First-principles data

| Formula | Case | Functional | Remark | Result |
|---|---|---|---|---|
| N* on Ru(0001) with 3.9 pre-adsorbed CN* per nm² | 1.02 nm² of surface per periodic cell | rev-vdW-DF2 | this method missed its lab check on clean surfaces | formation energy relative to NH3(g) and H2(g) 0.07 eV; change in adsorption energy relative to the clean surface (positive = weaker binding) 0.44 eV |
| Ta(NH2)(HI)I3 adsorbed on N-terminated ε-TaN(10-11) | - | r2SCAN+rVV10//rev-vdW-DF2 | the same calculation in rev-vdW-DF2 missed its lab check; some starts fell apart, so it may be short-lived | formation energy (reference phases: Ta(s), HI(g), NH3(g), H2(g)) -8.12 eV |
| F_O defect in a-Ga-Zn-O (Ga/Zn = 1/1) | Fermi level at the conduction band edge, reference states ½F2 and ½O2, oxygen site with original nearest neighbors Ga (1.80 Å) and Zn (1.85, 1.96 Å) | HSE06 (relaxed in HSE06) | a learned potential made the glass; not checked against measurements; one site in one model; the ion has left its site, so it's more like an interstitial near a neutral vacancy | defect formation energy, q = -1 0.04 eV |
| atomic Co adsorbed on Co(0001) | - | r2SCAN+rVV10//rev-vdW-DF2 | the same calculation in rev-vdW-DF2 missed its lab check | formation energy, Co(s) reference 0.95 eV |
| CH2NCH on a NiSi(010) surface terminated by both Ni and Si atoms (indexed with b < a < c) | - | optB88-vdW//rev-vdW-DF2 | the same calculation in rev-vdW-DF2 missed its lab check | energy of formation from CH4(g), NH3(g) and H2(g) 1.84 eV |
| F occupying the oxygen site in amorphous 5:1:3 In-Ga-Zn oxide | EF at CBM, vs. ½F2 and ½O2, original O-site coordination: 1 Ga (1.88 Å) + 3 In (2.16, 2.18, 2.23 Å) | HISS | a learned potential made the glass; not checked against measurements; one site in one model | defect formation energy, q = +1 -0.94 eV |
| an N vacancy near the interface of Si3N4 on Si(001) | 0.3 Å into the amorphous Si3N4 from interface 1, at a site bonded to 3 Si, Fermi level at the VBM of Si, against N2 molecules | HSE06 | one site in one model; the carrier is trapped on other atoms nearby; the defect moves or rebonds away from this site; not converged with the cell's size; not checked against measurements | formation energy (q = 0) 3.04 eV |
| additional H adatom on Mo(321) already carrying 7.8 H atoms/nm² | 1.67 nm² of surface per periodic cell | r2SCAN+rVV10//rev-vdW-DF2 | the same calculation in rev-vdW-DF2 missed its lab check on clean surfaces | formation energy E_f with respect to gaseous H2 -0.80 eV |
| an interstitial N2 molecule in amorphous In-Zn oxide (In:Zn = 2:1) | at a site beside a void where it rests at charge 0 as an N2 molecule, with N bonded to Zn at 2.35 Å, and N bonded to Zn at 2.23 Å, Fermi level at the conduction band minimum, against N2 gas | HSE06 (relaxed in HSE06) | a learned potential made the glass; not checked against measurements; without dispersion; one site in one model | defect formation energy, q = 0 1.56 eV |
| F occupying the oxygen site in amorphous 1:2:1 In-Ga-Zn oxide | O site originally coordinated by two Ga (1.85, 1.86 Å) and one In (2.22 Å), Fermi level at the CBM, referenced to ½F2 and ½O2 | r2SCAN | a learned potential made the glass; not checked against measurements; one site in one model | defect formation energy, q = +1 -1.00 eV |
| interstitial F in amorphous InGaZnO4 of low density (4.75 g/cm³) | at a site where it rests at charge -1 as a fluoride ion, with F bonded to In at 2.16 Å, In at 2.24 Å, Fermi level at the conduction band minimum, against ½F2 | HISS | a learned potential made the glass; not checked against measurements; one site in one model | defect formation energy, q = -1 -3.90 eV |
| Cl occupying the oxygen site in amorphous 2:3:1 In-Ga-Zn oxide | in place of O that was bonded to Ga at 1.88 and 2.02 Å, Zn at 2.12 Å and In at 2.22 Å, Fermi energy at the conduction band edge, with respect to ½Cl2 and ½O2 | HSE06 (relaxed in HSE06) | a learned potential made the glass; not checked against measurements; one site in one model | defect formation energy, q = +1 2.73 eV; defect formation energy, q = -1 3.80 eV |